Computed values

Ba₂SrHf₂O₇ (I4/mmm, #139) by DFT-r2SCAN → a 4.145 Å, unit-cell parameter c 21.68 Å
RhCo₂Pt (I-4m2, #119) by DFT-r2SCAN → a 3.723 Å, unit-cell parameter c 7.512 Å, mass density 13.26 g/cm^3, average nearest-neighbor distance 2.633 Å, shortest interatomic distance d_min 2.633 Å
Sr₃BiO₆ (R-3, #148), Sn substitutional on Bi, 1 in every 4 substituted by DFT-r2SCAN → a 6.196 Å, unit-cell parameter c 14.73 Å, mean distance between the dopant and its 6 nearest neighbours 2.058 Å, relative change in volume per atom -0.668 %
PbCd₂Te₃ (Cm, #8) by DFT-HSE06 → a 7.952 Å, b 4.591 Å, unit-cell parameter c 23.90 Å